ZnMg₄S₃Se₂ [R3m, rhombohedral] (+0.5% biaxial strain parallel to (0001)) was studied in r2SCAN meta-GGA (remark: without LO-TO splitting), where its highest optical phonon frequency at Γ equals 399 cm-1.